Computed values

## rhombohedral Al7Au3La (space group No. 167)
r2SCAN results
intraband plasma frequency: 3.44 eV
Fermi-surface rms average of vF: 6.66 ×10⁵ m/s
ρ0λ product: 28.9 ×10⁻¹⁶ Ω m²
ωp,min: 2.07 eV
Drude plasma energy (maximum over directions): 3.95 eV
best-axis ρλ: 22.5 ×10⁻¹⁶ Ω m²

## orthorhombic PdMg2Y (space group No. 63)
r2SCAN results
intraband plasma frequency: 3.62 eV
Fermi-surface rms average of vF: 4.51 ×10⁵ m/s
ρ0λ product: 18.7 ×10⁻¹⁶ Ω m²
ωp,min: 2.81 eV
Drude plasma energy (maximum over directions): 4.38 eV
best-axis ρλ: 13.2 ×10⁻¹⁶ Ω m²

## tetragonal RhMnSr2O6 (space group No. 87)
r2SCAN+U results
intraband plasma frequency: 2.65 eV
Fermi-surface rms average of vF: 2.87 ×10⁵ m/s
ρ0λ product: 21.9 ×10⁻¹⁶ Ω m²
ωp,min: 2.21 eV
Drude plasma energy (maximum over directions): 3.36 eV
best-axis ρλ: 16.0 ×10⁻¹⁶ Ω m²

## rhombohedral GaInRh2Sc4 (space group No. 166)
r2SCAN results
intraband plasma frequency: 4.76 eV
Fermi-surface rms average of vF: 5.64 ×10⁵ m/s
ρ0λ product: 12.5 ×10⁻¹⁶ Ω m²
ωp,min: 4.75 eV
Drude plasma energy (maximum over directions): 4.77 eV
best-axis ρλ: 12.5 ×10⁻¹⁶ Ω m²

## rhombohedral Ir7Rh2Y3 (space group No. 166)
r2SCAN results
intraband plasma frequency: 3.32 eV
Fermi-surface rms average of vF: 2.86 ×10⁵ m/s
ρ0λ product: 13.9 ×10⁻¹⁶ Ω m²
ωp,min: 3.27 eV
Drude plasma energy (maximum over directions): 3.34 eV
best-axis ρλ: 13.8 ×10⁻¹⁶ Ω m²

## orthorhombic Cu3RhSr (space group No. 63)
r2SCAN results
intraband plasma frequency: 3.53 eV
Fermi-surface rms average of vF: 4.30 ×10⁵ m/s
ρ0λ product: 18.5 ×10⁻¹⁶ Ω m²
ωp,min: 2.89 eV
Drude plasma energy (maximum over directions): 4.39 eV
best-axis ρλ: 12.1 ×10⁻¹⁶ Ω m²

## orthorhombic Pd2NiNb (space group No. 59)
r2SCAN results
intraband plasma frequency: 3.70 eV
Fermi-surface rms average of vF: 3.68 ×10⁵ m/s
ρ0λ product: 14.8 ×10⁻¹⁶ Ω m²
ωp,min: 3.12 eV
Drude plasma energy (maximum over directions): 3.99 eV
best-axis ρλ: 11.7 ×10⁻¹⁶ Ω m²

## tetragonal Ru4YB4 (space group No. 142)
r2SCAN results
intraband plasma frequency: 2.20 eV
Fermi-surface rms average of vF: 1.62 ×10⁵ m/s
ρ0λ product: 17.8 ×10⁻¹⁶ Ω m²
ωp,min: 1.82 eV
Drude plasma energy (maximum over directions): 2.36 eV
best-axis ρλ: 15.6 ×10⁻¹⁶ Ω m²